Simulation summary

Li₃PrSb₂ (P3̄m1), (101̄0) face, 3.9 Å thick | SevenNet-l3i5 (machine-learned potential) | surface energy per unit area: 0.82 J m⁻²